crystal  space group  system  functional  remark  result
D019 Mg3Sn (0001) surface  -  5.2 Å thick film  r2SCAN+SOC  doubtful  DOS within ~0.2 eV of EF 0.520 states/eV per atom
caesium lead bromide (CsPbBr3)  I4/mcm  neutral vacancy on the Pb sublattice, relative to the pure elements, supercell of 30 atoms  SevenNet-0 (machine-learned potential)  -  defect formation enthalpy ΔHf 2.4 eV